{"formula": "CaSnO3", "sg": "Pnma", "case": "(001) surface", "xc": "r2SCAN meta-GGA", "surface energy γ [J/m^2]": 1.44}
{"formula": "YThB5", "sg": "P21/c", "case": "(111) surface", "xc": "r2SCAN meta-GGA", "surface energy γ [J/m^2]": 1.63}
{"formula": "CaIn4Pb4", "sg": "I4/mmm", "case": "(101) surface", "xc": "r2SCAN meta-GGA", "surface energy γ [J/m^2]": 0.35}
{"formula": "ScRbS2", "sg": "R-3m", "case": "(10-17) facet", "xc": "r2SCAN meta-GGA", "surface energy γ [J/m^2]": 0.42}
{"formula": "MgPo", "sg": "P63mc", "case": "(10-10) surface", "xc": "r2SCAN+rVV10", "surface energy γ [J/m^2]": 0.35}
{"formula": "Si3As4O12", "sg": "C2", "case": "(100) facet", "xc": "r2SCAN+rVV10", "remark": "perhaps lowered by a distortion", "surface energy γ [J/m^2]": 0.89}
{"formula": "NbTi3Zr2CsO13", "sg": "P-1", "case": "(100) facet", "xc": "r2SCAN meta-GGA", "surface energy γ [J/m^2]": 0.10}
{"formula": "Ti2ReB2", "sg": "P4/mbm", "case": "(111) surface", "xc": "r2SCAN meta-GGA", "surface energy γ [J/m^2]": 3.58}
{"formula": "BONH2", "sg": "P2_12_12_1", "case": "(110) facet", "xc": "r2SCAN+rVV10", "surface energy γ [J/m^2]": 0.18}
{"formula": "Co2YB2", "sg": "I4/mmm", "case": "(116) facet, spin-restricted", "xc": "GGA-PBEsol", "surface energy γ [J/m^2]": 2.41}
{"formula": "Au2SbAsTe2", "sg": "P21/c", "case": "(010) surface", "xc": "r2SCAN+rVV10", "surface energy γ [J/m^2]": 0.41}
{"formula": "Al3Fe", "sg": "P4_2/mnm", "case": "(112) facet, spin-restricted", "xc": "r2SCAN meta-GGA", "remark": "may be polar", "surface energy γ [J/m^2]": 1.98}
{"formula": "W2Si3O12", "sg": "R-3c", "case": "(01-12) facet", "xc": "r2SCAN meta-GGA", "remark": "perhaps lowered by a distortion", "surface energy γ [J/m^2]": 0.76}
{"formula": "In4AsP3", "sg": "I-42m", "case": "(101) facet", "xc": "r2SCAN+rVV10", "surface energy γ [J/m^2]": 1.00}
{"formula": "SnInPd2", "sg": "Fm-3m", "case": "(211) facet", "xc": "r2SCAN meta-GGA", "surface energy γ [J/m^2]": 0.73}
{"formula": "GeSiC2", "sg": "Pmc2_1", "case": "(110) facet", "xc": "r2SCAN meta-GGA", "surface energy γ [J/m^2]": 2.32}
{"formula": "Zn2PI", "sg": "I-42d", "case": "(110) facet", "xc": "r2SCAN+rVV10", "surface energy γ [J/m^2]": 0.55}
{"formula": "GeSiB5", "sg": "C2", "case": "(20-1) surface", "xc": "r2SCAN+rVV10", "remark": "may be polar", "surface energy γ [J/m^2]": 2.39}
{"formula": "Zn2YPr2Ca", "sg": "P2_1/m", "case": "(100) facet", "xc": "r2SCAN meta-GGA", "surface energy γ [J/m^2]": 0.90}
{"formula": "Mg3La2Li", "sg": "R-3m", "case": "(20-25) facet", "xc": "r2SCAN meta-GGA", "surface energy γ [J/m^2]": 0.88}
{"formula": "Au2MgY", "sg": "Fm-3m", "case": "(211) facet", "xc": "r2SCAN meta-GGA", "remark": "perhaps lowered by a distortion", "surface energy γ [J/m^2]": 1.12}
{"formula": "Ti7Si4N13", "sg": "R-3m", "case": "(0001) facet", "xc": "GGA-PBEsol", "surface energy γ [J/m^2]": 0.03}
{"formula": "CdMg2Te3", "sg": "Imm2", "case": "(001) facet", "xc": "r2SCAN+rVV10", "surface energy γ [J/m^2]": 0.56}
{"formula": "MgAs4", "sg": "P4_12_12", "case": "(210) facet", "xc": "r2SCAN meta-GGA", "surface energy γ [J/m^2]": 0.70}
{"formula": "IrRuZrEr", "sg": "F-43m", "case": "(331) facet", "xc": "r2SCAN meta-GGA", "surface energy γ [J/m^2]": 2.05}
{"formula": "Mg4P6N12Te", "sg": "I-43m", "case": "(310) facet", "xc": "r2SCAN meta-GGA", "remark": "may be polar", "surface energy γ [J/m^2]": 2.08}
{"formula": "chalcopyrite CdGeAs2", "sg": "I-42d", "case": "(110) surface", "xc": "r2SCAN meta-GGA", "surface energy γ [J/m^2]": 0.57}
{"formula": "SnTiO4", "sg": "Pnc2", "case": "(011) facet", "xc": "r2SCAN meta-GGA", "remark": "may be polar", "surface energy γ [J/m^2]": 1.55}
{"formula": "C4H11NBr2", "sg": "Pnma", "case": "(010) facet", "xc": "r2SCAN+rVV10", "surface energy γ [J/m^2]": 0.21}
{"formula": "NF3", "sg": "R3m", "case": "(01-12) facet", "xc": "r2SCAN+rVV10", "surface energy γ [J/m^2]": 0.08}
{"formula": "spinel Co2ZnS4", "case": "(110) facet, spin-restricted", "xc": "r2SCAN meta-GGA", "remark": "may be polar", "surface energy γ [J/m^2]": 1.09}
{"formula": "BiGeTe4", "sg": "P-3m1", "case": "(01-13) facet", "xc": "r2SCAN meta-GGA", "surface energy γ [J/m^2]": 0.24}